Calculated properties

At the r2SCAN+SOC level, V substituting for Nb in NbMo7 (space group P4/mmm) (1 in 4) (remark: doubtful: it includes the strain energy of another functional's geometry) shows an energy of substitution of -0.02 eV. According to r2SCAN, an In substitutional on Pb (9-fold site) in Sr5Pb3F (space group Fmmm) (on 1 of 12 sublattice sites) has an energy of substitution of 0.56 eV. At the r2SCAN level, C substituting for N in Al4NPAs2 (space group Pmm2) (1 in 4) shows an energy of substitution of 2.56 eV. According to HSE06, Cr substituting for Ge (site 2 of 2) in Ge3N4 (space group P31c) (1 in 12) has an energy of substitution of 0.28 eV. According to HSE06, a Si substitutional on Ge (4-fold site) in Sr2Ir4InGe3 (space group C222) (on 1 of 9 sublattice sites) (remark: doubtful: it includes the strain energy of another functional's geometry) has an energy of substitution of -0.24 eV. According to MACE-MPA-0 (machine-learned potential), O substituting for N (site 3 of 3) in Ti2HfCN2 (space group P-3m1) (1 in 16) has an energy of substitution of -1.77 eV. At the LDA level, a Sb substitutional on Cd in chalcopyrite cadmium silicon phosphide (on 1 of 8 sublattice sites) (remark: doubtful: it includes the strain energy of another functional's geometry) shows an energy of substitution of 2.42 eV. At the PET-OMat-S+D3(BJ) (machine-learned potential) level, a Ca substitutional on K (9-fold site) in KInBr3 (space group P-3) (on 1 of 8 sublattice sites) shows an energy of substitution of -0.87 eV. At the MS0 level, a Sb substitutional on Te in stannite Cu2HgSiTe4 (on 1 of 16 sublattice sites) (remark: doubtful: it includes the strain energy of another functional's geometry) shows an energy of substitution of 0.67 eV. At the MACE-MPA-0 (machine-learned potential) level, Ge substituting for Bi (site 2 of 2) in CaBi2HfO6 (space group R3) (1 in 6) shows an energy of substitution of 0.76 eV. According to PBEsol, a vanadium substitutional on Mo in Ta3Mo2 (space group I4/mmm) (on 1 of 10 sublattice sites) has an energy of substitution of 0.51 eV. According to r2SCAN, Ca substituting for Ba in BaSe2S (space group P-421m) (1 in 8) has an energy of substitution of 0.96 eV. According to PET-OMAD-S (machine-learned potential), an I substitutional on Se (5-fold site) in Pd3Se4 (space group P-1) (on 1 of 20 sublattice sites) has an energy of substitution of 0.55 eV. At the PBEsol level, a Pt substitutional on Ni in half-Heusler NiMnSb (space group F-43m) (on 1 of 8 sublattice sites) shows an energy of substitution of -0.25 eV. According to r2SCAN, a Nb substitutional on vanadium in ZrV4Mo (space group F-43m) (on 1 of 16 sublattice sites) has an energy of substitution of 0.25 eV. According to r2SCAN, a Pb substitutional on Ni in ZrNi2Si2 (space group I4/mmm) (on 1 of 10 sublattice sites) has an energy of substitution of 4.82 eV.